{"compound": "Hg2AsI", "space_group": "R3m", "system": "(11-20) surface, 6.7 Å film", "method": "PET-OMat-S (machine-learned potential)", "specific surface energy [J m⁻²]": 0.03}
{"compound": "Sc4AlN5", "space_group": "C2/m, monoclinic", "method": "PBE", "volume [Å³ per atom]": 10.9}
{"compound": "GeSiO4", "space_group": "Cmmm, orthorhombic", "system": "(100) surface plane, 9.2 Å thick film", "method": "PBE", "conduction band minimum below the vacuum level [eV]": 5.42}
{"compound": "Li2ZnSi2O6", "space_group": "P2, monoclinic", "method": "r²SCAN", "mh* (harmonic average over directions) [m_e]": 2.337}
{"compound": "beta-Nb2N", "space_group": "P-31m, trigonal", "system": "neutral Vac_{N} (site 2 of 2), 27-atom cell, N-rich growth conditions", "method": "MACE-MPA-0 (machine-learned potential)", "defect formation energy [eV]": 3.29}
{"compound": "wurtzite CdS", "system": "(11-20) surface plane, 8.3 Å thick film", "method": "PBEsol+D3(BJ)", "specific surface energy [J m⁻²]": 0.66}
{"compound": "rhombohedral Al4C3", "system": "(11-20) surface plane, 5.0 Å thick film", "method": "r²SCAN", "conduction band minimum below the vacuum level [eV]": 4.25}
{"compound": "NaCl-type CsF", "method": "B3LYP", "computed band gap Eg [eV]": 7.57, "experiment": "band gap = 9.8 eV (NaCl structure)"}
{"compound": "MoPt2-type VNi2", "system": "(010) surface plane, 7.0 Å thick film", "method": "PBEsol", "average distance from each atom to its closest neighbor [Å]": 2.448, "film thickness t from the outermost nuclear positions [Å]": 5.265, "shortest nearest-neighbor distance [Å]": 2.424}
{"compound": "TaWC", "space_group": "P3m1, trigonal", "system": "(11-20) surface plane, 7.7 Å thick film", "method": "PBE", "density of states within about 0.2 eV of the Fermi energy [states/eV per atom]": 0.698}
{"compound": "Th2AlH4", "space_group": "I4/mcm", "method": "r²SCAN", "density of states within about 0.4 eV of the Fermi energy [states/eV per atom]": 0.244}
{"compound": "zinc-blende SnGe", "system": "(110) surface plane, film thickness: 4.4 Å, termination: H", "method": "PBE", "conduction band minimum below the vacuum level [eV]": 3.52}